DFT results

1. SrTiO3 perovskite, (110) film at +3% biaxial strain, space group Cc, pseudocubic axes a ≤ b, single domain at 0 K and fixed strain: PBEsol (remark: the same calculation in r2SCAN+rVV10 missed its lab check; the cell is polar, so this may be a frozen ferroelectric's response; omits the quantum motion that keeps real SrTiO3 non-polar) average static dielectric constant 73.3, static dielectric constant εs normal to the film plane 72.1, zero-frequency relative permittivity along a 79.7, static κ along the b axis 79.7, static permittivity εc 60.3
2. anatase TiO2 supercell of 16 formula units containing 4 Ta substituted for Ti and 1 Ti vacancy, lowest-energy configuration found, relaxed to zero stress, space group C2, parent anatase axes with a ≤ b, single domain at 0 K and constant strain: PBEsol (remark: the same calculation in r2SCAN+rVV10 missed its lab check; a very soft mode makes the permittivity uncertain along one axis; functionals disagree over twofold along one direction; functionals disagree on whether it's polar) average static dielectric constant 137, zero-frequency relative permittivity along a 193, static κ along the b axis 193, static permittivity εc 25.3
3. P42/nmc tetragonal Hf0.25Zr0.75O2 containing 3.12% germanium on the metal sites, relaxed lattice parameters and positions (zero stress), one Zr24Hf7GeO64 SQS, no configurational averaging: PBEsol (remark: the same calculation in r2SCAN+rVV10 missed its lab check) mean strain-clamped static permittivity, electronic plus ionic 47.6, minimum principal static dielectric constant (clamped, constant strain) 20.2, second-largest principal static permittivity at constant strain 60.8, largest principal static dielectric constant at fixed strain 61.7
4. perovskite-phase SrTiO3 with Y occupying 4 of the Sr sites and Al occupying 4 of the Ti sites in 8 formula units, one SQS supercell relaxed to zero stress, P1 symmetry, apc ≤ bpc ≤ cpc, monodomain, fixed-strain response at T = 0 K: r2SCAN+rVV10 with PBEsol's Born charges and ε∞ (remark: this method missed its lab check; the cell is polar, so this may be a frozen ferroelectric's response; omits the quantum motion that keeps real SrTiO3 non-polar) average static dielectric constant 45.7, zero-frequency relative permittivity along a 51.0, static κ along the b axis 41.7, static permittivity εc 44.5
5. polar orthorhombic (Pca21) HfO2 with Er on 6.25% of the cation sites and compensating vacancies on 1.56% of the O sites, stress-free, one quasi-random Hf30Er2O63 cell: r2SCAN+rVV10 mean strain-clamped static permittivity, electronic plus ionic 20.9, static dielectric constant for E ∥ a (long axis), clamped cell 18.6, κ along b (static, fixed strain) 22.2, static dielectric constant along the polar c axis at fixed strain 21.9
6. monoclinic P21/c Hf0.5Zr0.5O2 doped with 6.25% Ge on the cation sites, lattice-matched to the polar phase's (111) plane under +3% biaxial strain, own minimum-energy orientation, cation disorder from a single Hf15Zr15Ge2O64 SQS: r²SCAN (remark: not checked against measurements) mean strain-clamped static permittivity, electronic plus ionic 20.5, out-of-plane static permittivity at fixed strain, long axis about 55° and twofold axis about 55° from the film normal, with the normal inside the obtuse monoclinic angle 20.1, average high-frequency dielectric constant ε∞ 4.78, minimum principal static dielectric constant (clamped, constant strain) 16.6, second-largest principal static permittivity at constant strain 21.0, largest principal static dielectric constant at fixed strain 23.8
7. monoclinic (P21/c) ZrO2 with Ba on 3.12% of the cation sites and compensating vacancies on 1.56% of the O sites, clamped to the polar phase's (001) plane at -1% biaxial strain, in its own lowest orientation, one quasi-random Zr31BaO63 cell: PBEsol (remark: not checked against measurements) mean strain-clamped static permittivity, electronic plus ionic 20.4, ε⊥ at constant strain (long axis ∥ film normal, twofold axis in the film plane) 17.3, average high-frequency dielectric constant ε∞ 5.32, minimum principal static dielectric constant (clamped, constant strain) 17.0, second-largest principal static permittivity at constant strain 21.9, largest principal static dielectric constant at fixed strain 22.4
8. strontium-doped tetragonal Hf0.25Zr0.75O2 (space group P42/nmc) with Sr on 3.12% of its cation sites and compensating vacancies on 1.56% of its O sites, relaxed lattice parameters and positions (zero stress), one Zr24Hf7SrO63 SQS, no configurational averaging: r²SCAN (remark: the same calculation in r2SCAN+rVV10 missed its lab check; the tetragonal cell is distorted, and is tetragonal only on average) mean strain-clamped static permittivity, electronic plus ionic 40.5, minimum principal static dielectric constant (clamped, constant strain) 25.2, second-largest principal static permittivity at constant strain 45.8, largest principal static dielectric constant at fixed strain 50.5
9. monoclinic P21/c Hf0.5Zr0.5O2 co-doped with Gd (6.25%) and Ta (6.25%) on the cation sublattice, relaxed lattice parameters and positions (zero stress), one Hf14Zr14Gd2Ta2O64 SQS, no configurational averaging: PBEsol mean strain-clamped static permittivity, electronic plus ionic 20.1, minimum principal static dielectric constant (clamped, constant strain) 16.3, second-largest principal static permittivity at constant strain 21.0, largest principal static dielectric constant at fixed strain 23.0
10. (Zn, Nb) co-doped SrTiO3 perovskite (1 Zn and 2 Nb on Ti sites per 4 f.u.), lowest-energy config. found, stress = 0, SG P1, pseudocubic a ≤ b ≤ c, single domain, 0 K, const. strain: LDA (remark: the same calculation in r2SCAN+rVV10 missed its lab check; a very soft mode makes the permittivity uncertain along one axis; the cell is polar, so this may be a frozen ferroelectric's response; omits the quantum motion that keeps real SrTiO3 non-polar) average static dielectric constant 191, zero-frequency relative permittivity along a 298, static κ along the b axis 100, static permittivity εc 174
11. Hf0.5Zr0.5O2 in the tetragonal P42/nmc phase, lattice-matched to the polar phase's (101) plane under +2% biaxial strain, own minimum-energy orientation, cation disorder from a single Hf16Zr16O64 SQS: PBEsol (remark: the same calculation in r2SCAN+rVV10 missed its lab check; the tetragonal cell is distorted, and is tetragonal only on average) mean strain-clamped static permittivity, electronic plus ionic 35.9, static permittivity normal to the film at fixed strain, with its fourfold axis at about 45° to the film's normal 30.6, minimum principal static dielectric constant (clamped, constant strain) 20.0, second-largest principal static permittivity at constant strain 41.7, largest principal static dielectric constant at fixed strain 46.0
12. polar orthorhombic (Pca21) HfO2 with Pb on 3.12% of the cation sites and compensating vacancies on 1.56% of the O sites, stress-free, one quasi-random Hf31PbO63 cell: r²SCAN mean strain-clamped static permittivity, electronic plus ionic 22.2, static dielectric constant for E ∥ a (long axis), clamped cell 19.9, κ along b (static, fixed strain) 23.4, static dielectric constant along the polar c axis at fixed strain 23.1
13. monoclinic (P21/c) Hf0.5Zr0.5O2 with Ga on 3.12% of the cation sites and Ta on 3.12% of the cation sites, stress-free, one quasi-random Hf15Zr15GaTaO64 cell: HSE06 mean strain-clamped static permittivity, electronic plus ionic 18.5, minimum principal static dielectric constant (clamped, constant strain) 15.7, second-largest principal static permittivity at constant strain 19.1, largest principal static dielectric constant at fixed strain 20.8
14. Ba-doped SrTiO3 perovskite (4 Ba replacing Sr per 8 f.u.), one quasi-random cell, (001) film at +3% biaxial strain, space group Ama2, pseudocubic axes a ≤ b, single domain at 0 K and fixed strain: r2SCAN+rVV10 with PBEsol's Born charges and ε∞ (remark: this method missed its lab check; for one orientation of the dopants; the cell is polar, so this may be a frozen ferroelectric's response; omits the quantum motion that keeps real SrTiO3 non-polar) average static dielectric constant 44.8, static dielectric constant εs normal to the film plane 67.1, zero-frequency relative permittivity along a 33.6, static κ along the b axis 33.6, static permittivity εc 67.1
15. monoclinic P21/c ZrO2 doped with 6.25% Ce on the cation sites, relaxed lattice parameters and positions (zero stress), one Zr30Ce2O64 SQS, no configurational averaging: LDA mean strain-clamped static permittivity, electronic plus ionic 20.3, minimum principal static dielectric constant (clamped, constant strain) 16.8, second-largest principal static permittivity at constant strain 21.0, largest principal static dielectric constant at fixed strain 23.0
16. vacancy-compensated Sr-doped ZrO2 (monoclinic, P21/c) with 6.25% Sr on cation sites and 3.12% vacancies on O sites, lattice-matched to the polar phase's (111) plane under +2% biaxial strain, own minimum-energy orientation, cation disorder from a single Zr30Sr2O62 SQS: PBEsol (remark: not checked against measurements) mean strain-clamped static permittivity, electronic plus ionic 21.9, out-of-plane static permittivity at fixed strain, long axis about 55° and twofold axis about 55° from the film normal, with the normal inside the obtuse monoclinic angle 22.2, average high-frequency dielectric constant ε∞ 5.31, minimum principal static dielectric constant (clamped, constant strain) 18.7, second-largest principal static permittivity at constant strain 22.9, largest principal static dielectric constant at fixed strain 24.3
17. monoclinic (P21/c) Hf0.5Zr0.5O2 with La on 3.12% of the cation sites, Ga on 3.12% of the cation sites and compensating vacancies on 1.56% of the O sites, stress-free, one quasi-random Hf15Zr15LaGaO63 cell: PBEsol mean strain-clamped static permittivity, electronic plus ionic 20.1, minimum principal static dielectric constant (clamped, constant strain) 17.0, second-largest principal static permittivity at constant strain 21.1, largest principal static dielectric constant at fixed strain 22.3
18. ZrO2 in the tetragonal P42/nmc phase, variable-cell relaxation to zero stress: HSE06 (remark: the same calculation in r2SCAN+rVV10 missed its lab check) mean strain-clamped static permittivity, electronic plus ionic 52.3, minimum principal static dielectric constant (clamped, constant strain) 18.3, second-largest principal static permittivity at constant strain 69.3, largest principal static dielectric constant at fixed strain 69.3
19. P42/nmc tetragonal ZrO2 containing 6.25% cerium on the metal sites, lattice-matched to the polar phase's (111) plane under -1% biaxial strain, own minimum-energy orientation, cation disorder from a single Zr30Ce2O64 SQS: r²SCAN (remark: the same calculation in r2SCAN+rVV10 missed its lab check) mean strain-clamped static permittivity, electronic plus ionic 58.4, static permittivity normal to the film at fixed strain, with its fourfold axis at about 55° to the film's normal 77.1, minimum principal static dielectric constant (clamped, constant strain) 19.3, second-largest principal static permittivity at constant strain 52.9, largest principal static dielectric constant at fixed strain 102.9
20. polar orthorhombic (Pca21) Hf0.5Zr0.5O2 with Ca on 9.38% of the cation sites and compensating vacancies on 4.69% of the O sites, stress-free, one quasi-random Zr15Hf14Ca3O61 cell: HSE06 (remark: the polar phase is strongly distorted; a more distorted form of the stress-free polar phase is lower; the cell is held, and may deform if free; linear only in small fields) mean strain-clamped static permittivity, electronic plus ionic 33.3, static dielectric constant for E ∥ a (long axis), clamped cell 20.9, κ along b (static, fixed strain) 25.4, static dielectric constant along the polar c axis at fixed strain 53.6
21. gadolinium-doped tetragonal ZrO2 (space group P42/nmc) with Gd on 6.25% of its cation sites and compensating vacancies on 1.56% of its O sites, lattice-matched to the polar phase's (111) plane under 0% biaxial strain, own minimum-energy orientation, cation disorder from a single Zr30Gd2O63 SQS: PBEsol (remark: the same calculation in r2SCAN+rVV10 missed its lab check) mean strain-clamped static permittivity, electronic plus ionic 43.7, static permittivity normal to the film at fixed strain, with its fourfold axis at about 55° to the film's normal 41.2, minimum principal static dielectric constant (clamped, constant strain) 22.4, second-largest principal static permittivity at constant strain 53.1, largest principal static dielectric constant at fixed strain 55.6
22. perovskite-phase SrTiO3 with La occupying 1 of the Sr sites and Al occupying 1 of the Ti sites in 4 formula units, lowest arrangement found, (110) film clamped to the lattice of SrRuO3, space group P1, pseudocubic axes a ≤ b, single domain at 0 K and fixed strain: r2SCAN+rVV10 with PBEsol's Born charges and ε∞ (remark: this method missed its lab check; a very soft mode makes the permittivity uncertain normal to the film; functionals disagree on how polar it is; for one orientation of the dopants; the cell is polar, so this may be a frozen ferroelectric's response; its symmetry isn't settled; omits the quantum motion that keeps real SrTiO3 non-polar) average static dielectric constant 336, static dielectric constant εs normal to the film plane 309, zero-frequency relative permittivity along a 770, static κ along the b axis 163, static permittivity εc 80.0
23. Ruddlesden-Popper Sr2TiO4 with 1 Ti replaced by Sn per 4 formula units, stress-free, space group P4/m, the ideal Ruddlesden-Popper cell's axes a ≤ b, single domain at 0 K and fixed strain: PBEsol (remark: the same calculation in r2SCAN+rVV10 missed its lab check) average static dielectric constant 78.1, zero-frequency relative permittivity along a 108, static κ along the b axis 108, static permittivity εc 18.5
24. tetragonal (P42/nmc) HfO2 with Sn on 12.5% of the cation sites, stress-free, one quasi-random Hf28Sn4O64 cell: PBEsol (remark: the same calculation in r2SCAN+rVV10 missed its lab check; the tetragonal cell is distorted, and is tetragonal only on average) mean strain-clamped static permittivity, electronic plus ionic 41.0, minimum principal static dielectric constant (clamped, constant strain) 18.4, second-largest principal static permittivity at constant strain 44.6, largest principal static dielectric constant at fixed strain 59.9